First-principles data

Q: What does r²SCAN+rVV10 give for BeCN2 [Cm, #8] (remark: without LO-TO splitting)?
A: The highest-frequency Γ mode without LO–TO splitting is 1620 cm^-1.

Task: estimate the DFT-r2SCAN result for Nb3ZrO6 [R-3, #148] (remark: without LO-TO splitting).
Answer: highest-frequency Γ mode without LO–TO splitting 775 cm^-1

Q: What does r²SCAN+rVV10 give for Cs2SnN6H12 [P-3, #147] (remark: without LO-TO splitting)?
A: The highest-frequency Γ mode without LO–TO splitting is 3514 cm^-1.

Task: estimate the r²SCAN+U result for Sr3Mn2TaO9 [P-3m1] (remark: has imaginary modes; without LO-TO splitting).
Answer: highest-frequency Γ mode without LO–TO splitting 869 cm^-1